Simulation summary

Compound, System, Theory, Remark, Aluminum 2p3/2 core-electron binding energy shift (ΔCEBE) from the same level in the substrate [eV]
bare amorphous Al2O3 substrate, "surface Al atom (bonded to 5 O; 2.4 Å below the adsorbate-free surface's top heavy atom) beside intact adsorbed HfCl4, adsorbed at a surface density of 0.90 × 10¹⁴ per cm²", HSE06 ΔSCF on r²SCAN+rVV10 geometries, "its lab check passed, but had no case like this; one small patch, and a learned potential made the glass; at best metastable, as a reacted form is lower", 0.32